DFT results

Compound; Symmetry; Case; Functional; Result
tetragonal Cl2 Cs2 F4 Pt1; I4/mmm; -; r2SCAN+SOC; hole mass (harmonic mean over directions) 3.235 m_e
cubic intermetallic ScPtPdIn; F-43m; -2.4% biaxial strain in the (111) plane; r2SCAN; volume 17.0 Å³/atom
Ti2Si; P63/mmc; -; r2SCAN; volume 15.0 Å³/atom
tetragonal scandium aluminum nitride (Sc2AlN3); I4/mmm; at 4.5 GPa; HSE06; change in volume -1.929 %
tetragonal intermetallic CoNi2Cd3; P4/mmm; on the lattice of CoNi2Ga3; PBEsol+SOC; density of states within about 0.2 eV of the Fermi level 0.604 states/eV per atom
hexagonal B1 Ba1 F2 In1 O3; P6_3/m; -; r2SCAN+D4; volume 13.2 Å³/atom
monoclinic ordered ZnS0.25Se0.75; Cm; -; HSE06; calculated smallest direct gap 2.564 eV
orthorhombic barium indium gallium oxide (Ba2InGaO5); Ima2; -; PBEsol; volume 15.5 Å³/atom